Calculated properties

Compound	Symmetry	Case	Functional	Remark	Highest optical phonon frequency at Γ [cm^-1]
PtHg2Zn3	P4/mmm	-	PET-MAD-S 1.6 (machine-learned potential)	without LO-TO splitting	171
Zn3CdBe4Te8	P3m1	-	r²SCAN	without LO-TO splitting	483
CoIrMnSi	F-43m	external pressure of 12 GPa	HSE06	without LO-TO splitting	313
CuTiZr2	P4/mmm	(100) in-plane biaxial strain of +3%, no out-of-plane cell relaxation	r²SCAN	without LO-TO splitting	208